Simulation summary

formula; space group; system; method; remark; surface energy γ [J/m2]
ordered Sc0.8Ga0.2N(010) surface; #71; thickness t = 8.9 Å; MACE-MPA-0+D3(BJ) (machine-learned potential); -; 1.7
Pr2O2Te; I4/mmm; (101) surface, 3.8 Å film; r2SCAN; -; 0.6
Au4InSn2(010) surface; #55; thickness t = 15.6 Å; r2SCAN+SOC; doubtful: it includes the strain energy of another functional's geometry; 0.7
ordered Ga0.6Al0.4P(100) surface; #5; thickness t = 4.3 Å; r2SCAN+D3(BJ); doubtful: it includes the strain energy of another functional's geometry; 1.7